* rhombohedral Hf$_{2}$CN (R$\bar{3}$m): PET-OMat-S (machine-learned potential) formation energy -1.47 eV atom⁻¹
* cubic Y$_{2}$Zn$_{3}$Sb$_{4}$ (yttrium zinc antimonide) (P$\bar{4}$3m), at p = 1 GPa: DFT-PBE computed band-gap energy 0.80 eV
* cubic cesium auride (CsAu) (Pm$\bar{3}$m), uniaxial [111] strain of -2.25%, laterally clamped: DFT (LDA) (remark: doubtful) average ε$_{∞}$ 7.487, n$_{∞}$ (orientational average) 2.736
* PbS2O5 (P21/c), +2% biaxial strain in the (001) plane: DFT-PBE harmonic average of the effective mass of holes over crystal directions 1.653 m_0
* trigonal Ni$_{4}$Pt$_{3}$Ge$_{3}$Si (P3m1), ε$_{biax}$ = -0.8% in the (0001) plane: DFT-PBEsol average volume per atom 13.9 A^3/atom
* alpha-titanium aluminum carbide 312, uniaxial strain ε = +3% along [0001]: DFT-r2SCAN electronic density of states near the Fermi level (within about 0.4 eV) 0.310 states/eV per atom
* HfSe2, sheet, +1.6% biaxial strain in its plane: SevenNet-0+D3(BJ) (machine-learned potential) (remark: without LO-TO splitting) maximum zone-center phonon frequency (no LO-TO splitting) 202 cm-1
* MnFePtCo9 (P3m1), -1% biaxial strain in the (0001) plane: DFT-PBE a 5.031 Å, cell length c 6.265 Å, ρ 10.11 g cm⁻³, mean NN distance 2.500 Å, min. Pt–1NN distance 2.516 Å, maximum distance from Pt to its first-shell neighbors 2.570 Å
* ordered W$_{0.5}$Mo$_{0.5}$S$_{2}$, freestanding sheet: DFT-PBE IP 5.85 eV
* BaPbO3 (Imma), -0.5% uniaxial strain along [100]: DFT-r2SCAN (remark: doubtful: the gap is so narrow that the bands may be inverted) harmonic average of the effective mass of holes over crystal directions 0.637 m_0
* trigonal ReMoS$_{2}$Te$_{2}$ (P3m1), uniaxial strain ε = +1.6% along [0001]: DFT-r2SCAN electronic density of states near the Fermi level (within about 0.2 eV) 0.416 states/eV per atom
* tetragonal Ba-In compound BaIn$_{2}$ (P4/nmm): PET-OMAD-S (machine-learned potential) modulus of rigidity (Hill average) 12.45 GPa, aggregate Young's modulus Y (VRH) 32.41 GPa, elastic tensor component C$_{11}$ 46.84 GPa, elastic tensor component C$_{12}$ 13.88 GPa, elastic tensor component C$_{13}$ 19.66 GPa, elastic tensor component C$_{33}$ 45.88 GPa
* WC-type niobium nitride, ε$_{biax}$ = -1.6% in the (10$\bar{1}$0) plane: DFT-PBE (remark: without LO-TO splitting) maximum zone-center phonon frequency (no LO-TO splitting) 557 cm-1
* trigonal LaAlInN$_{3}$ (lanthanum aluminum indium nitride) (P3m1): PET-MAD-S 1.6 (machine-learned potential) elastic tensor component C$_{44}$ 53.52 GPa, Voigt-Reuss-Hill Poisson ratio ν$_{VRH}$ 0.361, longitudinal sound speed in the polycrystalline material 5.727 km s⁻¹, v$_{t}$ (polycrystal) 2.667 km s⁻¹, Debye temperature from elastic wave velocities 381.9 K
* Ta3Nb3Si4 (Amm2), -0.8% biaxial strain in the (001) plane: PET-OMat-S (machine-learned potential) elastic strain energy 2.155 meV/atom, average in-plane normal stress (+ tensile, − compressive) -2.727 GPa
* Nb2Re2S3Se5 (P3m1): PBE+D3(BJ) formation energy -0.59 eV atom⁻¹
* orthorhombic Zn$_{3}$O$_{2}$S (Imm2), at p = 6 GPa: DFT (LDA) (remark: doubtful) harmonic average of the effective mass of holes over crystal directions 0.387 m_0
* orthorhombic Al$_{3}$B$_{5}$N$_{8}$ (Pmm2): DFT (LDA) computed band-gap energy 2.66 eV
* tetragonal W$_{4}$PCl (P4mm): rev-vdW-DF2 computed band-gap energy 0.00 eV
* trigonal magnesium antimonide (Mg$_{3}$Sb$_{2}$) (P$\bar{3}$m1): PBE0 computed direct gap E$_{g}$,dir 2.448 eV
* TaOS (Cmmm): vdW-DF-C09 average volume per atom 15.1 A^3/atom
* zinc-blende tin carbide (F$\bar{4}$3m): GW (G₀W₀@PBE) computed direct gap E$_{g}$,dir 1.081 eV
* orthorhombic B$_{2}$NAs (Cmm2): PBE+D3(BJ) ρ 3.344 g cm⁻³, mean NN distance 1.586 Å, a 2.905 Å, unit-cell parameter b 7.278 Å, cell length c 5.192 Å, average nearest-neighbor distance at the 3-coordinate As site 1.894 Å
* orthorhombic MnVO$_{4}$ (manganese vanadium oxide) (Cmmm): PET-OMat-S (machine-learned potential) softest optical mode frequency at q = 0 (negative if unstable) 106.3 cm-1